First-principles data

| Formula | Space group | System | Method | Remark | Surface energy per unit area [J/m^2] |
|---|---|---|---|---|---|
| fluorite-type PtSn2 | Fm-3m | (111) surface, 3.7 Å film | GGA-PBEsol | - | 0.7 |
| δ′-NNb(11-20) slab | P6_3/mmc, #194 | film thickness 7.5 Å | r2SCAN meta-GGA | - | 2.9 |
| cubic CuNi2Zn(110) slab | Fm-3m, #225 | film thickness 6.1 Å | GGA-PBE | - | 1.7 |
| rhombohedral C2CrTi(11-20) slab | R-3m, #166 | film thickness 7.3 Å | RPBE | doubtful: it includes the strain energy of another functional's geometry | 2.6 |
| cubic IrNbTa2(110) slab | Fm-3m, #225 | film thickness 9.0 Å | GGA-PBEsol | - | 2.8 |
| YScInN3 | I4mm | (110) surface, 9.5 Å film | PET-MAD-S 1.6+D3(BJ) (machine-learned potential) | - | 1.3 |
| Sn2SeTe | R-3m | (11-20) surface, 8.7 Å film | DFT-LDA | doubtful: it includes the strain energy of another functional's geometry | 0.4 |
| TiAl | P4/nmm | (100) surface, 5.6 Å film | r2SCAN meta-GGA | - | 1.6 |
| orthorhombic HfO2(001) slab | Pbca, #61 | film thickness 10.1 Å | GGA-PBEsol | - | 1.8 |
| orthorhombic As2Ga3P(100) slab | Imm2, #44 | film thickness 7.9 Å | PBE+D3 | doubtful: it includes the strain energy of another functional's geometry | 0.8 |
| rock-salt BrCs(001) slab | - | film thickness 3.6 Å | MACE-MPA-0 (machine-learned potential) | - | 0.1 |
| S-Al2CuMg(001) slab | - | film thickness 10.6 Å | PET-MAD-S 1.6 (machine-learned potential) | - | 1.6 |